Calculated properties

Compound; Case; Functional; Remark; Binding energy per atom relative to isolated adatoms (positive = bound) [eV]; Energy to remove one atom from the cluster as an isolated adatom [eV]
3-atom Sn cluster adsorbed on Si(111) whose top Si atoms each carry one CH3; most stable cluster geometry obtained, surface reaction not included; PBEsol; the same calculation in r2SCAN+rVV10 missed its lab check; 1.73; 2.93